Simulation summary

Task: estimate the PBEsol on HSE06 geometries result for the Mg$_{Si}$-V$_{Si}$ associate in 4H-SiC (4H polytype, charge +1, spin 3/2, on the quasi-cubic site of Si and the quasi-cubic site of Si, about C1 symmetry, nucleus: Si with 4 C at 1.85 to 1.90 Å, 1.85 Å from the atom with the most spin) (remark: a state with opposed spins is lower; the ground state is unsure; the isotropic part lacks core polarization).
Answer: ²⁹Si a$_{iso}$ 12.3 MHz and anisotropic ²⁹Si hyperfine constant b (A∥ = a + 2b) 0.16 MHz

Q: What does optB86b-vdW on r²SCAN geometries give for Li on Mo's site in Mo (space group Im-3m) (remark: not checked against measurements)?
A: The impurity formation energy of Li with μ_Li = E$_{bulk}$(Li) is 1.11 eV.

Task: estimate the transition-state theory on ωB97M(2)//PBE0-D3(BJ) result for the gas-phase reaction In(iBu)3 → InH(iBu)2 + Me2C=CH2 (remark: not checked against measurements).
Answer: lg(k∞/s⁻¹) at T = 200 °C -1.7, lg(k∞/s⁻¹) at T = 300 °C 0.8 and lg(k∞/s⁻¹) at T = 400 °C 2.6

Task: estimate the transition-state theory on r²SCAN+rVV10 (no better than guessing on published processes) result for the initial uptake of tetrakis(tert-butoxo)hafnium after the inhibitor pyridine (100 Pa; a full layer wherever it stays) on bare Cu(111) versus amorphous Si3N4 with 4.3 NH2 and 4.3 NH per nm² (precursor at 10 Pa) (remark: this method missed its lab check on sticking probabilities; first steps on ideal surfaces, not a film's selectivity; one patch of a glass that a learned potential made; the limits are for a further step that takes 1 s or no time; the slab has a lower form; this approach missed its lab check on selectivity; uptake on Cu(111) is rough).
Answer: log10 uptake-rate ratio, Cu(111) over Si$_3$N$_4$, at 350 °C (lower bound) -1.1 and upper estimate of log10 of the uptake rate on Cu(111) relative to Si$_3$N$_4$ at 350 °C 2.6